[LAK on r²SCAN geometries] amorphous In-Ga-Zn-O (In:Ga:Zn = 3:2:1), O atom (bonded to 2 In and 2 Ga at 1.90 to 2.43 Å), defect-free quenched configuration #4 (remark: such values missed their lab check; a learned potential made the glass): ¹⁷O C_Q = 3.45 MHz
[LAK on r²SCAN geometries] amorphous In-Ga-Zn oxide (In:Ga:Zn = 1:4:1), O atom (bonded to 1 In and 2 Ga; 3.44 Å from the defect) at interstitial H (charge -1; as a hydroxyl; nearest metals Ga at 2.4 Å, In at 2.7 Å, Ga at 3.0 Å, Ga at 3.3 Å and Ga at 3.4 Å) (remark: such values missed their lab check; a learned potential made the glass; metals trap two of the electrons, and in HSE06 such forms are almost never as stable as charge +1; includes a lasting rearrangement of the glass): ¹⁷O C_Q = 6.29 MHz
[r²SCAN with semicore states] amorphous In-Ga mixed oxide with a molar In-to-Ga ratio of 1:5, O atom (bonded to 1 In and 2 Ga at 1.86 to 2.11 Å) (the lower in coupling of 2 such), defect-free quenched configuration #4 (remark: such values missed their lab check; a learned potential made the glass): ¹⁷O C_Q = 4.07 MHz
[LAK on r²SCAN geometries] amorphous In-Zn mixed oxide with a molar In-to-Zn ratio of 1:2, O atom (bonded to 1 In and 2 Zn; 3.03 Å from the defect) at interstitial H (charge -1; as a hydroxyl; nearest metals Zn at 2.5 Å, Zn at 2.6 Å, Zn at 2.6 Å, In at 2.7 Å and In at 2.7 Å) (remark: such values missed their lab check; a learned potential made the glass; it may ionize in a larger cell; metals trap two of the electrons, and in HSE06 such forms are almost never as stable as charge +1; includes a lasting rearrangement of the glass): ¹⁷O C_Q = 3.27 MHz
[HSE06 on r²SCAN geometries] amorphous In-Ga-Zn-O (In:Ga:Zn = 2:3:1), O atom (neighbours Ga at 1.86 Å (which has 4 O), Ga at 1.91 Å (4 O), In at 2.11 Å (5 O); 3.36 Å from the defect) at an O vacancy holding one H (charge +1; as H on metal; the missing O was bonded to 1 In and 2 Ga; nearest metals Ga at 1.8 Å, In at 1.9 Å, Ga at 2.8 Å, Ga at 3.3 Å and Ga at 3.4 Å) (remark: such values missed their lab check; a learned potential made the glass): ¹⁷O C_Q = 5.55 MHz, EFG tensor asymmetry = 0.26
[LAK on r²SCAN geometries] amorphous Ga-Zn oxide (Ga:Zn = 2:1), O atom (bonded to 2 Ga and 1 Zn; 3.60 Å from the defect) at an O vacancy (charge +2; the missing O was bonded to 2 Ga and 1 Zn; nearest metals Zn at 2.2 Å, Ga at 2.9 Å, Ga at 3.4 Å, Ga at 3.4 Å and Zn at 3.4 Å) (remark: such values missed their lab check; a learned potential made the glass; includes a lasting rearrangement of the glass): ¹⁷O C_Q = -4.48 MHz
[r²SCAN with semicore states] amorphous In-Ga mixed oxide with a molar In-to-Ga ratio of 1:2, O atom (bonded to 1 In and 2 Ga at 1.86 to 2.32 Å), defect-free quenched configuration #7 (remark: such values missed their lab check; a learned potential made the glass; the sign means little, as η is near 1): ¹⁷O C_Q = -4.13 MHz
[LAK on r²SCAN geometries] amorphous In-Ga oxide (In:Ga = 2:1), O atom (bonded to 3 In and 1 Ga; to 2 In and 1 Ga without the defect; 2.82 Å from the defect) at an O vacancy holding one H (charge +1; as H on metal; the missing O was bonded to 2 In and 2 Ga; nearest metals In at 1.9 Å, Ga at 2.0 Å, In at 2.1 Å, Ga at 2.9 Å and Ga at 3.6 Å) (remark: such values missed their lab check; a learned potential made the glass; includes a lasting rearrangement of the glass): ¹⁷O C_Q = -3.17 MHz
[LAK on r²SCAN geometries] a-InGaZnO4, O atom (bonded to 2 In and 2 Ga; to 2 In and 1 Ga without the defect; 2.93 Å from the defect) at an O vacancy with one H 2.6 Å away (charge -1; as H on metal; the missing O was bonded to 1 In, 1 Ga and 1 Zn; the metals nearest to the vacant site are In at 1.5 Å, Ga at 1.6 Å, Ga at 2.6 Å, Ga at 3.5 Å and Ga at 3.6 Å) (remark: such values missed their lab check; a learned potential made the glass; the structure isn't a minimum in HSE06; metals trap two of the electrons, and in HSE06 such forms are almost never as stable as charge +1): ¹⁷O C_Q = 3.00 MHz
[r²SCAN] amorphous In-Zn oxide (In:Zn = 2:1), O atom (bonded to 2 In and 1 Zn; to 3 In and 1 Zn without the defect; 3.73 Å from the defect) at interstitial H (charge +1; as a hydroxyl; nearest metals Zn at 2.5 Å, In at 2.6 Å, In at 2.6 Å, Zn at 2.7 Å and In at 2.8 Å) (remark: such values missed their lab check; a learned potential made the glass): ¹⁷O C_Q = 3.80 MHz, EFG tensor asymmetry = 0.22
[HSE06 on r²SCAN geometries] amorphous Ga-Zn mixed oxide with a molar Ga-to-Zn ratio of 1:1, O atom (bonded to 1 Ga and 2 Zn; 1.57 Å from the defect) at interstitial H (charge +1; as a hydroxyl; nearest metals Zn at 2.5 Å, Ga at 2.5 Å, Ga at 2.5 Å, Ga at 2.6 Å and Zn at 2.8 Å) (remark: such values missed their lab check; a learned potential made the glass; includes a lasting rearrangement of the glass): ¹⁷O C_Q = -4.19 MHz